Simulation summary

When an In atom (bonded to 4 O; to 5 O without the defect; 2.51 Å from the defect) at an O vacancy (charge 0; the missing O was bonded to 1 In, 2 Ga and 1 Zn; nearest metals Ga at 1.5 Å, Zn at 1.7 Å, Ga at 2.4 Å, In at 2.5 Å and In at 3.5 Å) in amorphous InGaZnO$_4$ cooled from the melt at 270 K/ps is calculated with DFT-r2SCAN (remark: such values missed their lab check, which had only other elements; a learned potential made the glass), the ¹¹⁵In quadrupolar coupling constant C_Q is 175 MHz and the quadrupole asymmetry parameter η is 0.75.
We ran r2SCAN+rVV10 on one Ne atom in SiO$_2$ (amorphous, low density) (lowest-energy interstitial site of one cell, centre 3 Å from the nearest pristine host atom, shortest contact with the host Ne···O 3.01 Å, static configuration) (remark: the glass is a bond-switching model) and found that its highest harmonic vibrational wavenumber of the guest in the rigid glass is 60 cm-1, its 2nd highest harmonic frequency from the guest-only partial Hessian is 50 cm-1 and its 3rd highest harmonic frequency of the guest (host atoms fixed) is 50 cm-1.
When La-doped ZnO (P63mc, 6.25% of Zn sites substituted, 2.6×10²¹ cm⁻³) (periodic dopants in charge state q = 0, undoped lattice parameters from r2SCAN, w/o SOC) is calculated with LAK on r2SCAN geometries (remark: the same calculation in HSE06 missed its lab check), the optical m* for n-type carriers is 0.586 m_0 and the bare plasma energy is 2.50 eV.
We ran RPBE + a Boltzmann size-effect model on CaPt$_5$ [No. 191] (grain-boundary-free, perfectly rough surfaces (p = 0), orientationally averaged) (remark: not checked against measurements; its bulk resistivity comes from a calculation that missed its lab check) and found that its resistivity of a 5 nm wide square wire at 295 K is 45.4 μΩ·cm, its resistivity of a 10 nm wide square wire at 295 K is 32.2 μΩ·cm, its resistivity of a 20 nm wide square wire at 295 K is 25.6 μΩ·cm and its resistivity of a 50 nm wide square wire at 295 K is 21.9 μΩ·cm.